Simulation summary

Formula; Space group; Case; Functional; Remark; Result
HfTiVSe6; -; neutral Se vacancy (next to 2 Ti and 1 V) in a sheet, 27-atom cell; DFT (r2SCAN); -; "spin polarization near the Fermi level 79.05 %; net spin magnetization integrated over the cell 5 μB; highest spin magnetic moment among all atomic sites 1.670 μB"
Ca5Au4Ge; P4/mmm; (110) surface, 7.5 Å film; r²SCAN+SOC; -; density of electronic states g(E) within roughly 0.2 eV on either side of the Fermi level 0.504 states/eV per atom
MgAl₂Se₃S; Cm; -; hybrid DFT (HSE06); -; "modulus of rigidity (Hill average) 20.77 GPa; Young's modulus (Voigt–Reuss–Hill average) 53.33 GPa; formation energy referenced to the I4̄2m phases of MgAl₂Se₄ and MgAl₂S₄ 4.063 meV atom⁻¹; Hill-averaged Poisson ratio 0.283; speed of sound (longitudinal, polycrystalline) 4.515 km/s; speed of sound (shear waves, polycrystal) 2.481 km/s"
CoPS; P21/c; (001) surface, 13.3 Å film; r²SCAN+rVV10; -; surface energy γ 1.37 J/m²
Ca3Pt4Si2; C2/m; (010) surface, 4.2 Å film; SevenNet-0 (machine-learned potential); -; surface energy γ 0.92 J/m²
BaPd₃Ge; Imma; Ga on the Ge site, 1 in every 6 substituted; PET-OMAD-S (machine-learned potential); -; substitutional energy 0.09 eV
Sn₂PtS₅Se; Cm; -; rVV10; without LO-TO splitting; highest phonon wavenumber at q = 0 (without LO–TO splitting) 305 cm⁻¹
Cs4NiO4; C2/m; -; optPBE-vdW; -; "density of electronic states g(E) within roughly 0.4 eV on either side of the Fermi level 0.662 states/eV per atom; spin polarization near the Fermi level -76.61 %; highest spin magnetic moment among all atomic sites 0.851 μB"